Simulation summary

SrTeO4 (strontium tellurate) (#13), (010) surface, 12.1 Å film
functional: PBEsol
surface energy γ: 0.44 J/m^2

VW2GeSi5(100) surface (#42), 4.5 Å film
functional: HSE06
remark: doubtful: it includes the strain energy of another functional's geometry
surface energy γ: 2.26 J/m^2

HfPdCu(110) surface (#107), 14.3 Å film
functional: r²SCAN
surface energy γ: 1.71 J/m^2

Cs2CdAsH(100) surface (#11), 14.5 Å film
functional: PBEsol
surface energy γ: 0.10 J/m^2

TaPd2 (Immm), (100) surface, 5.7 Å film
functional: r²SCAN+SOC
remark: doubtful: it includes the strain energy of another functional's geometry
surface energy γ: 2.41 J/m^2

Ta4N5(100) surface (#87), 13.6 Å film
functional: r²SCAN
surface energy γ: 2.30 J/m^2

Ca3Pt2Au(100) surface (#65), 7.4 Å film
functional: PBEsol
surface energy γ: 0.79 J/m^2

PbN3Br (Pnma), (010) surface, 6.3 Å film
functional: HISS
remark: doubtful: it includes the strain energy of another functional's geometry
surface energy γ: 0.19 J/m^2